First-principles data

transition-state theory on r²SCAN+rVV10 predicts that the reaction AsH3(g) → AsH2* + H* (dissociative adsorption; AsH2 goes to the Ga atom and H to the N atom) at two top atoms that face each other across a trough (bare Ga and bare N) on bare GaN(10-10) surface (1.32 nm² simulation cell) (remark: this method missed its lab check on barriers) has a common logarithm of the rate constant in s⁻¹ for the adsorbed reactant to cross the barrier at 700 °C of 11.9, a common logarithm of the rate constant in s⁻¹ for the adsorbed reactant to cross the barrier at 900 °C of 12.1 and a common logarithm of the rate constant in s⁻¹ for the adsorbed reactant to cross the barrier at 1100 °C of 12.2.
r²SCAN+rVV10 predicts that the reaction O-H* + Ti(OtBu)4 → O-Ti(OtBu)3* + tBuOH (first ligand exchange) on α-cristobalite SiO2(101) surface with 4.9 single silanol groups/nm² (computational cell spanning 1.63 nm^2) has a newly formed Ti–O bond distance in the final state of 1.84 Å.
r²SCAN on r²SCAN+rVV10 geometries gives intact adsorbed SiH2(NEt2)2 on bare Cu(111) (coverage 0.67 per nm²) a work function Φ of the adsorbate/substrate system of 3.77 eV.
HSE06 on r²SCAN geometries gives an O atom (bonded to 2 In and 1 Ga; 3.18 Å from the defect) at an O vacancy (charge 0; the missing O was bonded to 2 In and 2 Ga; nearest metals In at 2.0 Å, Ga at 2.0 Å, Ga at 2.4 Å, In at 2.9 Å and In at 3.4 Å) in non-crystalline In-Ga oxide of metal composition In:Ga = 1:1 (remark: such values missed their lab check; a learned potential made the glass) a ¹⁷O C_Q of 5.72 MHz.
HSE06 gives the B–N complex (B_Si–N_O) in sinoite (disilicon dinitride oxide) (lowest-energy structure taken separately for each charge) (remark: the supercell may bias an open shell's anisotropy; not checked against measurements) a slope of the defect formation energy versus biaxial strain in the (001) plane (tensile positive) for charge state 0 of 82 meV/% and a strain coefficient of the formation energy for uniaxial stress along [100], tension positive, charge state q = 0 of 31 meV/%.
r²SCAN-D4//ωB97X-D3(BJ) gives gaseous WCl5(thf)⁻ (triplet, anion of: pentachloro(tetrahydrofuran)tungsten) (remark: the singlet is spin-contaminated, so the true gap is probably about twice this) an Eel(S = 0) − Eel(S = 1) of 0.33 eV.
binary-encounter-Bethe (BEB) theory on G0W0 levels//ωB97X-D3(BJ) predicts that gaseous Al(NH3) (name: amminealuminium) (remark: not checked against measurements; a structure keeps a stray imaginary mode) has a 8 eV total electron ionisation (EI) cross-section of 2.11 Å², a 10 eV total electron ionisation (EI) cross-section of 3.47 Å², a 12 eV total electron ionisation (EI) cross-section of 4.63 Å², a 15 eV total electron ionisation (EI) cross-section of 5.87 Å², a 20 eV total electron ionisation (EI) cross-section of 7.28 Å² and a 30 eV total electron ionisation (EI) cross-section of 8.66 Å².
rev-vdW-DF2 gives a 5-atom Ru cluster on Si(111), with one CH3 on each top Si atom (unreacted with the surface) (remark: the same calculation in r2SCAN+rVV10 missed its lab check; may include a change of the surface itself; an atom lies within the surface; the lowest form lies wholly beneath the top layer; the two forms lie at unlike depths, so it's no preference of shape; the flat form isn't level) a total energy difference, heaped or upright configuration minus flat-lying configuration of 12.66 eV.
PBEsol predicts that C at the Σ5 (210)[001] symmetric tilt grain boundary in bcc W (one solute atom per 0.90 nm²) (remark: only its sign in r2SCAN was checked against measurements) has a solute-induced change in the work of separation per solute atom in the Rice-Wang model, lowest-energy site on either fracture surface (negative = embrittling) of -0.46 eV.
ωB97M-V/SMD//B3LYP-D4 predicts that the aqueous oxidation of the Si-Si bond of Si(SiH3)2F-SiH3 (a silicon cluster model) by peracetic acid with HF (stepwise oxidation mechanism, with 3 additional explicit waters, etchant as a preformed complex at 1 M) (remark: this method missed its lab check; in ωB97M-V/SMD it lies below a neighboring minimum, so is no barrier from that side) has a Gibbs energy of activation for TS1 measured from the separated reactants (Si-O formation and H transfer, 25 °C) of 37.3 kJ mol⁻¹.
ωB97M-V/SMD//B3LYP-D4 with no outer waters predicts that the aqueous species Cu(H3SiO4)2⁻ (linear, singlet, ligand bound by 2 O, protonated at O ×6; ligand, in any protonation state: silicate) has a lowest Wiberg bond order from Cu to the ligand's O of 0.25 and a highest Wiberg index of the Cu–O bonds to the ligand of 0.26.
r2SCAN gives an H atom (neighbours Ga at 1.64 Å (which has 4 O), Ga at 1.81 Å (4 O); nearest O at 2.35 and 2.36 Å) at an O vacancy with one H 2.6 Å away (charge -1; as H on metal; the missing O was bonded to 4 Ga; the metals nearest to the vacant site are Ga at 1.5 Å, Ga at 1.8 Å, Ga at 2.3 Å, Ga at 2.3 Å and Ga at 3.3 Å) in a-Ga2O3 (remark: such values missed their lab check, which had only other elements; a learned potential made the glass; metals trap two of the electrons) a quadrupolar coupling C_Q(²H) of 0.055 MHz and an EFG tensor asymmetry of 0.79.
HSE06 on r²SCAN geometries gives an O atom (bonded to 2 In and 1 Ga; 3.38 Å from the defect) at an O vacancy holding two H (charge 0; as two H on metals; the missing O was bonded to 3 In and 1 Ga; nearest metals Ga at 1.9 Å, In at 2.3 Å, In at 2.4 Å, In at 2.8 Å and Zn at 3.3 Å) in low-density a-InGaZnO4 (ρ = 5.53 g/cm³) (remark: such values missed their lab check; a learned potential made the glass; includes a lasting rearrangement of the glass) a ¹⁷O C_Q of 5.27 MHz.
r2SCAN predicts that an O atom (bonded to 2 Ga and 1 Zn; 2.31 Å from the defect) at an O vacancy holding two H (charge 0; as two H on metals; the missing O was bonded to 3 Ga; nearest metals Ga at 1.7 Å, Ga at 1.9 Å, Ga at 2.0 Å, Ga at 3.2 Å and Zn at 3.2 Å) in non-crystalline Ga-Zn oxide of metal composition Ga:Zn = 5:1 (remark: such values missed their lab check; a learned potential made the glass; includes a lasting rearrangement of the glass) has a ¹⁷O C_Q of 6.32 MHz and an EFG tensor asymmetry of 0.33.
RPBE on r²SCAN geometries gives vanadium impurity atoms dissolved in RhAl (rhodium aluminide) [Pm-3m, cubic] (Δμi ≤ 0 and vacancy E_f ≥ 0 as the only bounds on the rich limits, no limits from other compounds) (remark: the same calculation in r2SCAN missed its lab check) a Q (V_Al mechanism, equilibrium, Rh-rich, from the most stable site) of 2.54 eV and an equilibrium Ea for Al-vacancy-assisted diffusion from the ground-state site, Al-rich of 5.45 eV.
rev-vdW-DF2 + harmonic transition-state theory predicts that outward migration of nitrogen at the Si/Ti-terminated (0001) surface of Ti5Si3 (areal density 2.1 N atoms/nm², from the strongest binding site no more than 2.15 Å below the surface to the strongest one on it) (remark: not checked against measurements) has a base-10 logarithm of the rate constant in s⁻¹ at 200 °C of -10.3, a base-10 logarithm of the rate constant in s⁻¹ at 300 °C of -6.2 and a base-10 logarithm of the rate constant in s⁻¹ at 400 °C of -3.3.